Computed values

| formula | symmetry | method | result |
|---|---|---|---|
| La4NiAg3 | P4/mmm | DFT-r2SCAN | permittivity at 633 nm (ε1) -2.1; permittivity at 633 nm (ε2) 15 |
| Mo5V | Cmmm | DFT-r2SCAN | states at the Fermi level per eV per atom of its element (V 3d) 0.51; states at the Fermi level per eV per atom of its element (Mo 4d) 0.40 |
| Pt3SnY | I4mm | DFT-r2SCAN | electrons per atom (filled shells, Sn 5p) 2.7; band centre from the Fermi level (filled shells, Sn 5p) -3.79 eV |
| Tl2MnGeSe4 | I-42m | DFT-HSE06 | theoretical band gap 1.0 eV |
| LaTc2C2 | Fddd | DFT-r2SCAN | band centre from the Fermi level (filled shells, C 2p) -4.32 eV |
| B6Ni3Tm2 | Cmmm | DFT-r2SCAN | states at the Fermi level 0.33 per eV per atom |
| CaFeO3 | Pnma | r²SCAN+U | net moment 0.8 μB per atom |
| AuNi5Pt4 | P4/mmm | DFT-r2SCAN | resistivity times mean free path along worst axis 13.3 ×10⁻¹⁶ Ω m²; spin polarisation of current 49 % |